First-principles data

KZn4As3 in R-3m by r²SCAN shifted to the HSE06 gap -> ordinary-ray index of refraction at a wavelength of 589 nm 4.23, RI at 589 nm (along c) 3.85
Nb2V3Ni in R-3m, No. 166 by r2SCAN -> enthalpy of formation -0.10 eV/atom